Computed values

DFT-r2SCAN run on GeY2Zn (Amm2) finished: total magnetic moment per atom = 0.20 Bohr magnetons per atom
DFT-r2SCAN run on Al8Mn4Sc (I4/mmm) finished: total magnetic moment per atom = 0.91 Bohr magnetons per atom
DFT-PBE run on AsClHg3S4 (P63mc) finished: total magnetic moment per atom = 0.00 Bohr magnetons per atom
r2SCAN+U run on BaFeO6Te (C2) (remark: the magnetic order is undecided) finished: total magnetic moment per atom = 0.44 Bohr magnetons per atom
DFT-r2SCAN run on Cu2ZnTcO6 (P-1) finished: total magnetic moment per atom = 0.00 Bohr magnetons per atom
DFT-r2SCAN run on AgCs4H3 (Pm-3m) finished: total magnetic moment per atom = 0.00 Bohr magnetons per atom
DFT-HSE06 run on CaCd2P2 (P-3m1) finished: total magnetic moment per atom = 0.00 Bohr magnetons per atom
DFT-r2SCAN run on MoAl4 (Im-3m) finished: total magnetic moment per atom = 0.00 Bohr magnetons per atom
r2SCAN+rVV10 run on AuBi2Li5 (R-3m) finished: total magnetic moment per atom = 0.00 Bohr magnetons per atom
DFT-PBE run on CaF4Mg (I41/a) finished: total magnetic moment per atom = 0.00 Bohr magnetons per atom
r2SCAN+U run on CoFeCl5 (C2/m) finished: total magnetic moment per atom = 0.00 Bohr magnetons per atom
r2SCAN+rVV10 run on Pt2S3Tl (R-3m) finished: total magnetic moment per atom = 0.00 Bohr magnetons per atom